First-principles data

| Formula | Space group | Case | Theory | Remark | Result |
|---|---|---|---|---|---|
| alpha-cristobalite SiO₂ (101) surface carrying 4.9 × 10¹⁴ single silanols/cm² | - | band of the bend of CH bonded to two C and Hf (mixed with the C-C stretch of CH bonded to two C and Hf; the highest in wavenumber of 6 such; 4 modes per cell) at the reacting site after the step O-H* + HfCp2Me2 → O-Hf(C5H5)2Me* + CH4, slab model with a cell area of 1.6 nm² | r²SCAN+rVV10 | such values missed their lab check in r2SCAN+rVV10; the product may have lower forms | intensity-weighted band center in the harmonic approximation 1465 cm-1; harmonic wavenumber with deuterium substituted for hydrogen 1351 cm-1 |
| clean (110) surface of molybdenum | - | band of the C-H stretch of CH3 bonded to Ga and Mo (the higher in wavenumber of 2 such; one mode per cell) at the reacting site after the step GaMe3 → GaMe2* + Me*, slab model with a cell area of 1.1 nm² | r²SCAN+rVV10 | such values missed their lab check in r2SCAN+rVV10; the product may have lower forms | harmonic wavenumber 3031 cm-1; anharmonic wavenumber estimated from a Morse potential 2899 cm-1; harmonic wavenumber with deuterium substituted for hydrogen 2209 cm-1 |
| β-Si₃N₄(0001) functionalized with NH₂ at 6.0/nm² and NH at 6.0/nm² | - | band of the symmetric N-H stretch of hydrogen-bonded NH2 bonded to Si (one mode per cell) at the reacting site after the step N-H* + RuCp2 → N-Ru(C5H5)* + CpH, slab model with a cell area of 1.5 nm² | HSE06-D3(BJ) | such values missed their lab check in r2SCAN+rVV10; the product may have lower forms | harmonic wavenumber 3517 cm-1 |
| clean (111) surface of rhodium | - | band of the C-H stretch of CH3 bonded to two Rh (the lower in wavenumber of 2 such; one mode per cell) at the reacting site before the step Me* + H* → CH4 (earlier: CH4 dissociates at a bond to H), slab model with a cell area of 1.0 nm² | r²SCAN+rVV10 | such values missed their lab check in r2SCAN+rVV10 | harmonic wavenumber 2423 cm-1; anharmonic wavenumber estimated from a Morse potential 2288 cm-1; harmonic wavenumber with deuterium substituted for hydrogen 1766 cm-1 |
| amorphous InGaZnO4 with 6.9 OH per nm² | - | band of the bend of OH bonded to Ga and In (the highest in wavenumber of 3 such; one mode per cell) at the reacting site before the step O-H* + AlMe3 → O-AlMe2* + CH4, 1.2 nm² cell | DFT-PBEsol | such values missed their lab check in r2SCAN+rVV10; one small patch, and a learned potential made the glass | harmonic wavenumber 1073 cm-1 |
| otherwise hydrogen-saturated 2×1 silicon (001) surface | - | band of the bend of GeH bonded to three Si (2 modes per cell) at the reacting site after the step H2O(g) → OH* + H* (at the two atoms of one dimer (bare Si and bare Ge)), slab model with a cell area of 2.4 nm² | rev-vdW-DF2 | the product may have lower forms | intensity-weighted band center in the harmonic approximation 536 cm-1 |
| alpha-quartz GeO2 | P3121 | P on Ge's site, charge +1, C2 symmetry, local vibrational mode: the 2nd highest of 9, mainly a stretch of O-P | PBEsol at r²SCAN's lattice | its lab check passed, but had no case like this | harmonic wavenumber 1047 cm-1 |
| clean (111) surface of aluminum | - | band of the Al-N stretch of N bonded to Al and two C (mixed with the symmetric N-C stretch of CH3 bonded to N; one mode per cell) at the reacting site after the step SiMe3(NMe2) → SiMe3* + NMe2*, slab model with a cell area of 1.1 nm² | rev-vdW-DF2 | such values missed their lab check in r2SCAN+rVV10; the product may have lower forms | harmonic wavenumber 566 cm-1 |
| zinc blende SiGe | F4̄3m, cubic | P_Ge–Oᵢ pair, an ordered alloy, charge +1, Cs symmetry, local vibrational mode: the highest of 7, mainly a stretch of Si-O | RPBE at r²SCAN's lattice | - | harmonic wavenumber for a supercell of 64 lattice sites with single-k-point sampling 978 cm-1 |
| hydroxylated (0001) surface of α-Al₂O₃ at a bridging OH coverage of 15.3 nm⁻² | - | band of the bend of OH bonded to Mo (one mode per cell) at the reacting site after the step O-MoCl4* + H2O → O-MoCl3(OH)* + HCl (earlier: MoCl5 binds at O-H and loses Cl as HCl), slab model with a cell area of 1.4 nm² | DFT-PBEsol | such values missed their lab check in r2SCAN+rVV10; the product may have lower forms | harmonic wavenumber 863 cm-1 |
| clean (0001) surface of ruthenium | - | band of the Si-H stretch of SiH bonded to three Ru (one mode per cell) at the reacting site before the step SiH3* → SiH2* + H* (earlier: SiH4 dissociates at its bond to H), slab model with a cell area of 1.0 nm² | DFT-PBEsol | such values missed their lab check in r2SCAN+rVV10; other bonds also changed, which the equation doesn't show | harmonic wavenumber 2142 cm-1 |
| 2H-tungsten disulfide | - | N_S–Hᵢ pair, 2H polytype, at the measured lattice, charge 0, C3v symmetry, local vibrational mode: the 3rd highest of 4 | RPBE | - | harmonic wavenumber 610 cm-1 |